DFT results

formula & symmetry & case & method & remark & result \\
\hline
hexagonal SiC & P63mc & 4H polytype, in uniaxial strain normal to (0001), lateral lattice held & RPBE & not checked against measurements & theoretical strength in uniaxial strain, taken at the first true-stress peak 42.7 GPa; critical engineering strain ε_c at peak tensile stress 15 % \\
TaN & P-6m2 & WC-type structure, in uniaxial strain normal to (11-20), lateral lattice held & RPBE & not checked against measurements & theoretical strength in uniaxial strain, taken at the first true-stress peak 62.9 GPa; critical engineering strain ε_c at peak tensile stress 27 % \\
TiSi2 & Fddd & C54 structure, axes b < a < c, in uniaxial strain normal to (001), lateral lattice held & RPBE & not checked against measurements; in r2SCAN an instability sets in before the peak & theoretical strength in uniaxial strain, taken at the first true-stress peak 28.4 GPa; critical engineering strain ε_c at peak tensile stress 21 % \\
Si & Fd-3m & in uniaxial strain normal to (111), lateral lattice held & DFT (PBEsol) & not checked against measurements & theoretical strength in uniaxial strain, taken at the first true-stress peak 20.0 GPa; critical engineering strain ε_c at peak tensile stress 18 % \\
cubic C & Fd-3m & in uniaxial strain normal to (110), lateral lattice held & r2SCAN meta-GGA & not checked against measurements; in r2SCAN an instability sets in before the peak & theoretical strength in uniaxial strain, taken at the first true-stress peak 118.7 GPa; critical engineering strain ε_c at peak tensile stress 24 %; ideal-strength-to-longitudinal-modulus ratio (σ_ideal/M) 0.098 \\
tetragonal MoSi2 & I4/mmm & C11b structure, in uniaxial strain normal to (110), lateral lattice held & DFT (PBEsol) & not checked against measurements; in r2SCAN an instability sets in before the peak & theoretical strength in uniaxial strain, taken at the first true-stress peak 41.2 GPa; critical engineering strain ε_c at peak tensile stress 21 % \\